Simulation summary

* Zn and Ti co-doped wurtzite AlN (16.7% and 16.7% of cation sites, respectively), Al32Zn8Ti8N48 SQS (one configuration), (0001) film strained biaxially by -3%, homogeneous +P to -P or reverse switching through the layered hexagonal structure: GGA-PBEsol (remark: not checked against measurements) switching barrier 527.4 meV per formula unit, energy of the reversed state relative to the start, with the dopants left in place -1.9 meV per formula unit, spontaneous polarization (half the charge switched along c) 143.5 μC/cm²
* cation-deficient wurtzite Zn0.67Mg0.33O with 4.17% of cation sites vacant to compensate Sc on 8.33% of cation sites, zero external stress, single Zn26Mg16Sc4O48 SQS cell, lowest-lying free (unconstrained) switching path found, 48-f.u. cell: GGA-PBEsol (remark: not checked against measurements; its saddle is one of uniform reversal) switching barrier 14.3 meV per formula unit